Calculated properties

Task: estimate the rev-vdW-DF2//r2SCAN+rVV10 result for a full inhibitor layer of butanethiol (bound by BuSH → C4H9* + S* + ½ H2) on bare W(110) (1.48 nm² cell, 2.7 molecules per nm²) (remark: r2SCAN+rVV10 missed its lab check on layers' densities and losses; the first product reacted further; this form may be reached only by further steps).
Answer: total reaction energy of the layer divided by its number of molecules -4.00 eV and ΔE_r of re-attaching the weakest-held molecule -3.72 eV

Task: estimate the rev-vdW-DF2//r2SCAN+rVV10 result for a full inhibitor layer of bis(dimethylamino)dimethylsilane (bound by SiMe2(NMe2)2 + H* → SiC4H12N* + C2H7N) on a-HfO₂ with a surface OH coverage of 6.7 per nm² (1.19 nm² cell, 1.7 molecules per nm²) (remark: r2SCAN+rVV10 missed its lab check on layers' densities and losses; one patch of a glass that a learned potential made; sensitive to the site; the full layer is bonded otherwise than a lone molecule).
Answer: total reaction energy of the layer divided by its number of molecules -1.20 eV and ΔE_r of re-attaching the weakest-held molecule -1.14 eV

Task: estimate the r2SCAN+rVV10 result for a full inhibitor layer of butyltrihydroxysilane (bound by Si(nBu)(OH)3 → SiC4H11O3* + ½ H2) on bare Ru(0001) surface (1.57 nm² cell, 5.1 molecules per nm²) (remark: this method missed its lab check on layers' densities and losses).
Answer: total reaction energy of the layer divided by its number of molecules -2.27 eV and ΔE_r of re-attaching the weakest-held molecule -2.10 eV

Q: What does rev-vdW-DF2//r2SCAN+rVV10 give for a full inhibitor layer of (dimethylamino)dimethyl(3,3,3-trifluoropropyl)silane (bound by SiMe2(C2H4CF3)(NMe2) + H* → SiC5H10F3* + C2H7N) on a-Al₂O₃ with a surface OH coverage of 7.2 per nm² (1.11 nm² cell, 1.8 molecules per nm²) (remark: r2SCAN+rVV10 missed its lab check on layers' densities and losses; one patch of a glass that a learned potential made; the slab has a lower form)?
A: The total reaction energy of the layer divided by its number of molecules is -1.18 eV and the ΔE_r of re-attaching the weakest-held molecule is -1.20 eV.

Task: estimate the optB88-vdW//r2SCAN+rVV10 result for a full inhibitor layer of isopropanol (bound by iPrOH → C3H7O* + H*, opening a bond of the surface) on a-SiO₂ with a surface OH coverage of 4.1 per nm² (1.45 nm² cell, 1.4 molecules per nm²) (remark: r2SCAN+rVV10 missed its lab check on layers' densities and losses; one more molecule would fit; one patch of a glass that a learned potential made; sensitive to the site; the slab has a lower form; this layer may not form).
Answer: total reaction energy of the layer divided by its number of molecules -1.40 eV

Q: What does optB88-vdW//r2SCAN+rVV10 give for a full inhibitor layer of trimethylamine (bound by NMe3 → C3H8N* + ½ H2) on bare Cu(111) (1.48 nm² cell, 2.7 molecules per nm²) (remark: r2SCAN+rVV10 missed its lab check on layers' densities and losses; the full layer is unfavourable at 200 °C and 100 Pa; this layer may not form)?
A: The total reaction energy of the layer divided by its number of molecules is 0.29 eV and the ΔE_r of re-attaching the weakest-held molecule is 0.45 eV.